* Y3O4Br (space group Cmcm): HSE06 calculated band-gap energy 5.8 eV
* gadolinium(II) iodide (space group R3m): HSE06 calculated band-gap energy 0.8 eV
* As4Hf2Ni3PdTi (space group Pm): HSE06 calculated band-gap energy 0.0 eV
* Li2MgCdAs2 (space group P-4m2): HSE06 calculated band-gap energy 1.6 eV
* half-Heusler GaLiSi: HSE06 calculated band-gap energy 0.6 eV
* C8H7BrN4 (space group Pca21): HSE06 calculated band-gap energy 4.5 eV
* CaCuO3Sr (space group C2/m): HSE06 calculated band-gap energy 3.1 eV
* Eu2Pt3Si5 (space group Ibam): r2SCAN calculated band-gap energy 0.0 eV
* Na2SeF6 (space group P-31m): HSE06 calculated band-gap energy 5.7 eV
* Sr2CoMoO6 (space group P-1): HSE06 calculated band-gap energy 2.5 eV
* Y3PO3 (space group C2/m): r2SCAN calculated band-gap energy 1.7 eV
* Cs3NpS6Sc2 (space group C2/m): HSE06 calculated band-gap energy 1.6 eV